Q: What does r2SCAN+rVV10 with HSE06 band edges give for RuAl(110) on NaF(001) (rock salt structure)?
A: The electron barrier is 3.73 eV.

Q: What does r2SCAN+rVV10 with HSE06 band edges give for a Dy(10-11) (P63/mmc) contact to BN(110) (F-43m) (remark: this method failed a lab check: a barrier's change between two metals on one substrate; 4f levels left out)?
A: The electron barrier is 2.62 eV and the hole barrier is 3.17 eV.

Q: What does r2SCAN+rVV10 with HSE06 band edges give for Rh(001) on Hf-terminated SrHfO3(101)?
A: The electron barrier is 3.06 eV.

Task: estimate the r2SCAN+rVV10 with HSE06 band edges result for a TaB(001) (Cmcm) contact to SeO2(100) (P42/mbc) (remark: this method failed a lab check: a barrier's change between two metals on one substrate).
Answer: electron barrier 2.18 eV and hole barrier 2.84 eV

Task: estimate the r2SCAN+rVV10 with HSE06 band edges result for a Co2FeGa(110) (Fm-3m) contact to HfGeTe4(010) (Cmc21) (remark: this method failed a lab check: a barrier's change between two metals on one substrate).
Answer: electron barrier 0.746 eV and hole barrier -0.0945 eV

Q: What does r2SCAN+rVV10 with HSE06 band edges give for CuAu(101) on HfSiO4(100)?
A: The electron barrier is 2.73 eV.

Task: estimate the r2SCAN+rVV10 with HSE06 band edges result for a FeNi3(110) (Pm-3m) contact to HfO2(110) (Fm-3m) (remark: this method failed a lab check: a barrier's change between two metals on one substrate).
Answer: electron barrier 2.11 eV and hole barrier 3.32 eV

Q: What does r2SCAN+rVV10 with HSE06 band edges give for a NbAs(101) (I41md) contact to SrGa2Te4(010) (Cccm) (remark: this method failed a lab check: a barrier's change between two metals on one substrate)?
A: The electron barrier is -0.210 eV and the hole barrier is 1.06 eV.

Q: What does r2SCAN+rVV10 with HSE06 band edges give for a Pt(100) (Fm-3m) contact to Sr2TiO4(001) (I4/mmm), lattice match 2 (remark: this method failed a lab check: a barrier's change between two metals on one substrate)?
A: The electron barrier is 0.968 eV and the hole barrier is 2.57 eV.

Q: What does r2SCAN with HSE06 band edges give for the Sn/AlAs(110) metal-semiconductor junction (remark: this method failed a lab check: a barrier's change between two contacts on one III–V crystal; this method failed a lab check: a barrier's change between two nitrides or other such compounds on Si or Ge)?
A: The electron barrier is 0.802 eV and the hole barrier is 1.19 eV.

Q: What does r2SCAN+rVV10 with HSE06 band edges give for Fm-3m VN(100) on P-3m1 SrMg2N2(10-11) (remark: this method failed a lab check: a barrier's change between two metals on one substrate)?
A: The electron barrier is 1.31 eV and the hole barrier is 1.64 eV.

Q: What does r2SCAN+rVV10 with HSE06 band edges give for an Ag(100) (Fm-3m) contact to Mg2SiO4(101) (Pnma), lattice match 2 (remark: this method failed a lab check: a barrier's change between two metals on one substrate)?
A: The electron barrier is 3.71 eV and the hole barrier is 3.07 eV.

Task: estimate the r2SCAN with HSE06 band edges result for ZrSi2 on GaAs(110) (remark: this method failed a lab check: a barrier's change between two contacts on one III–V crystal; this method failed a lab check: a barrier's change between two nitrides or other such compounds on Si or Ge).
Answer: electron barrier 0.648 eV and hole barrier 0.577 eV

Task: estimate the r2SCAN+rVV10 with HSE06 band edges result for monolayer MoSSe (S side down) on Rh(111) (remark: this method failed a lab check: a barrier's change between two contacts, against spectra).
Answer: electron barrier 0.740 eV and hole barrier 1.21 eV

Task: estimate the r2SCAN+rVV10 with HSE06 band edges result for Cu3Au(111) on baddeleyite-structured ZrO2(001).
Answer: electron barrier 1.43 eV

Task: estimate the r2SCAN+rVV10 with HSE06 band edges result for P63/mmc Hf2S(0001) on P3121 Te(10-10) (remark: this method failed a lab check: a barrier's change between two metals on one substrate).
Answer: electron barrier 0.507 eV and hole barrier -0.0952 eV

Q: What does r2SCAN+rVV10 with HSE06 band edges give for a BaAg2(011) (Imma) contact to YVO4(100) (I41/amd) (remark: this method failed a lab check: a barrier's change between two metals on one substrate)?
A: The electron barrier is 0.290 eV and the hole barrier is 4.16 eV.

Task: estimate the r2SCAN+rVV10 with HSE06 band edges result for a TiN(100) (Fm-3m) contact to NaBr(100) (Fm-3m) (remark: this method failed a lab check: a barrier's change between two metals on one substrate).
Answer: electron barrier 0.546 eV and hole barrier 4.79 eV

Task: estimate the r2SCAN+rVV10 with HSE06 band edges result for Ru(0001) on HfSiO4(100).
Answer: electron barrier 2.98 eV

Task: estimate the r2SCAN+rVV10 with HSE06 band edges result for monolayer GaS on 1T-TaS2 (remark: this method failed a lab check: a barrier's change between two contacts, against spectra).
Answer: electron barrier 1.66 eV and hole barrier 1.62 eV

Q: What does r2SCAN+rVV10 with HSE06 band edges give for an Al(111) (Fm-3m) contact to Te4O9(0001) (R-3) (remark: this method failed a lab check: a barrier's change between two metals on one substrate)?
A: The electron barrier is 0.117 eV and the hole barrier is 3.50 eV.

Q: What does r2SCAN+rVV10 with HSE06 band edges give for an Al(110) (Fm-3m) contact to Cu2ZnSiS4(010) (Pmn21) (remark: this method failed a lab check: a barrier's change between two metals on one substrate)?
A: The electron barrier is 1.42 eV and the hole barrier is 1.28 eV.

Task: estimate the r2SCAN+rVV10 with HSE06 band edges result for Ni(111) on Sc2O3(110).
Answer: electron barrier 2.37 eV

Task: estimate the r2SCAN+rVV10 with HSE06 band edges result for Pb(111) on NaTaO3(001) (orthorhombic perovskite structure).
Answer: electron barrier 0.203 eV